Calculated properties

| crystal | space group | theory | result | measured |
|---|---|---|---|---|
| MnCrO4 | I41md | r2SCAN+U | maximum local magnetic moment 2.66 μB; saturation magnetisation μ_0M_s 1.04 T; absolute spin polarisation at the Fermi level 100 %; energy of the lowest non-ferromagnetic order relative to the ferromagnetic state 25 meV per magnetic atom | Mn0.5Cr0.5O2 (alloy, orthorhombically distorted rutile, CaCl2 type, Pnnm): saturation moment per atom 0.107 μB |
| Li3BN2 | P42/mnm | r2SCAN, on the structure from r2SCAN+rVV10 | ion-clamped dielectric constant from the r2SCAN meta-GGA 3.65 | - |
| Mn₃MoN | Pm3̄m, cubic | r²SCAN | crystallographic density D_x 7.55 g/cm³; energy above the lowest-energy combination of other phases 196 meV/atom; cohesive energy E_c 4.13 eV atom⁻¹; total DOS at the Fermi energy 0.49 per eV per atom | - |
| WCsOF₅ | Imm2, orthorhombic | r2SCAN+rVV10 | mean atomic volume 22.9 Å³ per atom | - |